formula & space group & functional & mean distance between the magnesium site and the 6 closest atoms [Å] \\
\hline
MgSb$_4$ & P2$_1$/c & DFT (PBEsol) & 2.985 \\
HgMg$_2$PbTe$_4$ & C2/m & r2SCAN meta-GGA & 2.990 \\
Mg$_3$Se$_2$Sn$_3$Te$_4$ & C2/m & DFT (PBEsol) & 2.914 \\
MgPb$_3$S$_6$Sn$_2$ & C2/m & DFT (PBEsol) & 2.698 \\
Mg3Sn3Se4Te2 & C2/m & r2SCAN meta-GGA & 2.969 \\
B$_3$FMg$_5$O$_9$ & Cm & r2SCAN meta-GGA & 2.129 \\
Mg2VO3 & C2/m & DFT (PBEsol) & 2.087 \\
Mg5SnS5Se & Pm & DFT (PBEsol) & 2.645 \\